First-principles data

We ran HSE06 on tetragonal BaO2 (+0.75% uniaxial strain along [110]) (remark: doubtful: two programs disagree under PBEsol) and found that its lattice constant c is 6.848 Å. When unstrained BaO2 (CaC2 type, I4/mmm) is measured, c = 6.841 Å.